First-principles data

Au2CuSiTe4 (I-4) by HSE06 hybrid DFT => formation enthalpy -0.11 eV per atom
Rb2SeBr4I2 (C2/m) by DFT (PBEsol) => formation enthalpy -1.02 eV per atom
Ti5Pd (P4/mmm) by rSCAN (remark: doubtful: it includes the strain energy of another functional's geometry) => formation enthalpy -0.18 eV per atom
CrPbS2 (R-3m) by MACE-MPA-0 (machine-learned potential) => formation enthalpy -0.50 eV per atom
SnPtMo2S8 (P-6m2) by BEEF-vdW (remark: doubtful: it relaxed to a cell whose proportions differ from the given one's by over 8%) => formation enthalpy -0.35 eV per atom
PbCd5Te3S3 (P1) by SOGGA => formation enthalpy -0.40 eV per atom
V6PtSi (Pm-3) by TPSS (remark: doubtful: it includes the strain energy of another functional's geometry) => formation enthalpy -0.45 eV per atom
V4In3 (P6/mmm) by optB88-vdW (remark: not the ground state; doubtful) => formation enthalpy 0.49 eV per atom
Ta4ZnGeC2 (P-6m2) by DFT-LDA => formation enthalpy -0.50 eV per atom
LiSeAsS (Pm) by rev-vdW-DF2 => formation enthalpy -0.68 eV per atom
CdAl2GeSbAs3 (Cm) by PET-OMat-S (machine-learned potential) => formation enthalpy -0.20 eV per atom
CrNiSe2 (P-31m) by PET-OMat-S (machine-learned potential) (remark: not the ground state) => formation enthalpy -0.30 eV per atom
BaSrSn (F-43m) by PET-MAD-S 1.6+D3(BJ) (machine-learned potential) => formation enthalpy -0.75 eV per atom
Hf3S3SeTe2 (P31m) by rVV10 => formation enthalpy -1.30 eV per atom
La2Ni2GeSi (P-6m2) by PET-OMat-S (machine-learned potential) => formation enthalpy -0.72 eV per atom
KIrTe2 (P-3m1) by RPA@r2SCAN => formation enthalpy -0.63 eV per atom
Mg3SeTe2 (I-4m2) by PBEsol+D3 => formation enthalpy -0.93 eV per atom
MoRu3Al2 (P4/mmm) by rSCAN => formation enthalpy -0.51 eV per atom
Sc2HfIn3 (P4/mmm) by PET-OMAD-S (machine-learned potential) => formation enthalpy -0.40 eV per atom
Ba3GaO4F (I4/mcm) by SevenNet-l3i5 (machine-learned potential) => formation enthalpy -2.68 eV per atom
RbTlBa2Cl6 (R3) by r2SCAN meta-GGA => formation enthalpy -2.39 eV per atom
Ti2Al (P-62m) by DFT-LDA => formation enthalpy -0.25 eV per atom
ZrRhPtAu (Pmmm) by SCAN+rVV10 => formation enthalpy -0.95 eV per atom
AuCd2InSe4 (Cm) by BEEF-vdW => formation enthalpy -0.44 eV per atom
chalcopyrite zinc silicon phosphide by WC => formation enthalpy -0.32 eV per atom; vs experimental value: formation enthalpy = -123.9 kJ/mol
VW2N3 (P-62c) by DFT (PBEsol) => formation enthalpy -0.75 eV per atom
Ti4ZnInC2 (P-6m2) by optB88-vdW => formation enthalpy -0.69 eV per atom
CaY2Cu (P4/mmm) by DFT-LDA => formation enthalpy -0.04 eV per atom
LiCu2VSe4 (P-42m) by DFT (PBEsol) => formation enthalpy -0.62 eV per atom
MgYNi2P2 (P-3m1) by optB88-vdW (remark: doubtful: it includes the strain energy of another functional's geometry) => formation enthalpy -0.93 eV per atom
CaCuSi2 (P63/mmc) by AM05 => formation enthalpy -0.30 eV per atom
CuHfP2 (P4/nmm) by DFT (PBEsol) => formation enthalpy -0.78 eV per atom